[r2SCAN+rVV10 with HSE06 band edges] film of TaS₂ (0001) (P6₃/mmc) on CuPN₂ (100) (I4̄2d) (remark: this method failed a lab check: a barrier's change between two metals on one substrate): electron barrier = 2.18 eV, hole barrier = 1.11 eV
[r2SCAN+rVV10 with HSE06 band edges] Bi (0001) on a rutile-type ZnF₂ (110) substrate: electron barrier = 0.760 eV
[r2SCAN+rVV10 with HSE06 band edges] Pb (111) on a scheelite-type HfGeO₄ (001) substrate: electron barrier = 1.33 eV
[r2SCAN+rVV10 with HSE06 band edges] W (110) on a La-terminated X1 oxyorthosilicate-type La₂SiO₅ (010) substrate: electron barrier = 1.93 eV
[r2SCAN+rVV10 with HSE06 band edges] P63/mmc Mg(10-10) on P212121 Ag2GeO3(010) (remark: this method failed a lab check: a barrier's change between two metals on one substrate): electron barrier = -0.181 eV, hole barrier = 1.42 eV
[r2SCAN+rVV10 with HSE06 band edges] film of Au (111) (Fm3̄m) on GeSe (100) (Pnma) (remark: this method failed a lab check: a barrier's change between two metals on one substrate): electron barrier = 0.814 eV, hole barrier = 0.517 eV
[r2SCAN+rVV10 with HSE06 band edges] film of Pt (111) (Fm3̄m) on CdS (111)A (F4̄3m) (remark: this method failed a lab check: a barrier's change between two metals on one substrate): electron barrier = 1.16 eV, hole barrier = 0.945 eV; vs experiment: Pt on CdS: Schottky barrier for electrons 1.1 eV (300 K)
[r2SCAN+rVV10 with HSE06 band edges] film of PdGe (101) (Pnma) on LaSeF (0001) (P6₃/mmc) (remark: this method failed a lab check: a barrier's change between two metals on one substrate): electron barrier = 0.107 eV, hole barrier = 2.34 eV
[r2SCAN+rVV10 with HSE06 band edges] PdBi₂/1L PtSe₂ junction (remark: this method failed a lab check: a barrier's change between two contacts, against spectra): electron barrier = 0.569 eV, hole barrier = 1.17 eV
[r2SCAN+rVV10 with HSE06 band edges] Pt (111) on an A-type sesquioxide-type La₂O₃ (0001) substrate: electron barrier = 3.32 eV
[r2SCAN+rVV10 with HSE06 band edges] P-421c Pd4Se(001) on Pca21 ZrO2(100) (remark: this method failed a lab check: a barrier's change between two metals on one substrate): electron barrier = 1.57 eV, hole barrier = 3.93 eV
[r2SCAN+rVV10 with HSE06 band edges] P63/mmc Dy(0001) on P-3m1 SrMg2Sb2(0001), fit 2 (remark: this method failed a lab check: a barrier's change between two metals on one substrate; 4f levels left out): electron barrier = 0.00953 eV, hole barrier = 1.29 eV